First-principles data

r2SCAN with half a core hole gives an O atom (neighbours Ga at 1.91 Å (which has 5 O), Zn at 1.98 Å (4 O), Zn at 2.00 Å (5 O), Zn at 2.02 Å (4 O)) in a-Ga-Zn-O (cation ratio Ga:Zn = 1:1) (defect-free quenched configuration #8, spectral broadening 1 eV, measured ZnO peak used as the energy calibration standard) (remark: such values missed their lab check; a learned potential made the glass) an onset of the O K-edge absorption (where the cross-section reaches 0.25 Mb) of 532.28 eV, a centroid of the O K-edge absorption (over 528 to 548 eV) of 539.29 eV, a peak energy of the O K-edge absorption (1st of 2 peaks) of 537.9 eV and a peak energy of the O K-edge absorption (2nd of 2 peaks) of 541.6 eV.